Calculated properties

We ran RPBE on a nanosheet of BiSbTeSe2 (remark: doubtful: it includes the strain energy of another functional's geometry) and found that its alloy formation energy referenced to the corresponding BiSbTe3 and BiSbSe3 sheets is 13.80 meV atom⁻¹.
When a sheet of Bi2Sb2TeSe5 is calculated with LAK (remark: doubtful: it includes the strain energy of another functional's geometry), the alloy formation energy referenced to the corresponding BiSbTe3 and BiSbSe3 sheets is 25.23 meV atom⁻¹.
When a nanosheet of Bi2Sb2Te5Se is calculated with HSE06 (remark: doubtful: it includes the strain energy of another functional's geometry), the alloy formation energy referenced to the corresponding BiSbTe3 and BiSbSe3 sheets is 4.861 meV atom⁻¹.